First-principles data

BaBiBO4 (C2/m), neutral O interstitial (O_i), 42-site supercell by DSH => theoretical width of the largest electronic gap close to E_F 5.231 eV, theoretical electronic gap between occupied and empty levels 5.231 eV
ZrCoZn (P-62m) by MACE-MPA-0 (machine-learned potential) (remark: without LO-TO splitting) => highest Γ-point phonon frequency 210 cm⁻¹
Zr3MoRu2Si3 (Amm2) by MACE-MPA-0 (machine-learned potential) => B_0 195 GPa
BeZnS2 (Cm) by DFT-HSE06 => shortest interatomic distance 2.082 Å